Simulation summary

* the aqueous cleavage of the Si-O bond of Si(NH2)2(OH)-OSiH3 (a cluster model of silicon oxynitride) by water, 3 further explicit waters, in pure water, associative path: ωB97M-V/SMD//B3LYP-D4 (remark: this method missed its lab check; the change with temperature is unreliable; probably overstates the barrier, as another protonated group would leave first) ΔG‡ at 80 °C (maximum rise in G from the reactants or any prior on- or off-path minimum) 72.7 kJ mol⁻¹, log10 of the pseudo-first-order Eyring rate constant per bond in s⁻¹ at 80 °C in pure water 2.1, ΔG‡ at 160 °C (maximum rise in G from the reactants or any prior on- or off-path minimum) 87.2 kJ mol⁻¹, log10 of the pseudo-first-order Eyring rate constant per bond in s⁻¹ at 160 °C in pure water 2.4